First-principles data

When a surface Al atom (bonded to 3 O, and to Co of the adsorbate; 0.4 Å above the adsorbate-free surface's top heavy atom) beside the adsorbed product of the step CCTBA → CO* + C11H10Co2O5* (CCTBA dissociates at its Co-C bond) on clean α-Al₂O₃(0001) surface (at a coverage of 0.73/nm²) is calculated with r²SCAN ΔSCF on r²SCAN+rVV10 geometries (remark: its lab check passed, but had no case like this; the product may have lower forms), the core-level Al 2p3/2 binding-energy shift (relative to the substrate's own line) is -0.52 eV, the initial-state part of the Al 2p3/2 shift (relative to the substrate's own line) is -0.36 eV and the final-state (screening) part of the Al 2p3/2 shift (relative to the substrate's own line) is -0.16 eV. When a surface Al atom (bonded to 3 N, and to Cl of the adsorbate; 0.1 Å above the adsorbate-free surface's top heavy atom; one of 5 alike) beside reacted TaCl5 (split into Cl4Ta (on Al and N) and Cl (on Al)) on bare, unpassivated (101̄0) AlN (at a coverage of 1.08/nm²) is calculated with PBEsol ΔSCF on r²SCAN+rVV10 geometries (remark: its lab check passed, but had no case like this; other products may be lower), the core-level Al 2p3/2 binding-energy shift (relative to the substrate's own line) is 1.02 eV.